Simulation summary

monoclinic AlInGa2N2As2 (space group Pm)
functional: r²SCAN+rVV10
remark: doubtful: it includes the strain energy of another functional's geometry
energy of mixing ΔE_mix (reference states: InGaNAs and AlGaNAs, both in space group Pmc21): 28.69 meV per atom